crystal & space group & theory & other spins edge below the valence band top [eV] & other spins edge above the conduction band bottom [eV] \\
\hline
triclinic MgRu$_{2}$O$_{8}$ & P1, triclinic & r2SCAN+rVV10 & 1.63 & 0.22 \\
rhombohedral CuHPO$_{4}$ & R$\bar{3}$, rhombohedral & r2SCAN+U & 0.03 & 0.12 \\
monoclinic SrUBr$_{6}$ & C2/c, monoclinic & r2SCAN+rVV10 & 1.36 & 0.95 \\
Na3Ce2YS6 & C2/m & DFT-r2SCAN & 2.05 & 0.13 \\
rhombohedral In$_{3}$VO$_{6}$ & R$\bar{3}$, rhombohedral & r2SCAN+U & 2.09 & 0.10 \\
Mg2CrSbO6 & P21/m & r2SCAN+U & 1.21 & 0.04 \\
triclinic Cs$_{2}$Co$_{3}$ScF$_{12}$ & P$\bar{1}$, triclinic & r2SCAN+U & 0.14 & 3.29 \\
orthorhombic Na$_{5}$CeS$_{4}$ & Immm, orthorhombic & r2SCAN+rVV10 & 1.74 & 0.18 \\
trigonal TlPu$_{2}$Br$_{6}$ & P$\bar{3}$1m, trigonal & r2SCAN+U & 2.84 & 1.57 \\
CaV2O4 & P1 & r2SCAN+U & 0.20 & 0.40 \\
RbCuVCl6 & C2 & r2SCAN+U+rVV10 & 0.36 & 1.84 \\
trigonal BaRu(AsO$_{4}$)$_{2}$ & P$\bar{3}$, trigonal & DFT-r2SCAN & 0.59 & 1.99 \\